r²SCAN on HSE06 geometries predicts that Al on Hf's site next to interstitial H in HfO2 in Pca21 (charge -1, spin 1/2, about C1 symmetry, nucleus: O with 4 Hf at 2.10 to 2.27 Å, 2.27 Å from the atom with the most spin) (remark: this charge is never the stable one; the electron may be partly the host's own; in a test radical the isotropic part was over 25% off the all-electron value) has an isotropic hyperfine interaction with the oxygen-17 nucleus of -18.9 MHz and an anisotropic ¹⁷O hyperfine coupling constant b (A∥ = a + 2b) of -6.98 MHz.